crystal & symmetry & method & density [g/cm³] & energy relative to competing phases [meV atom⁻¹] & E$_{coh}$ [eV/atom] \\
\hline
trigonal Sc$_4$In$_2$O$_9$ & P$\bar{3}$c1, No. 165 & DFT-r2SCAN & 5.09 & 45 & 6.23 \\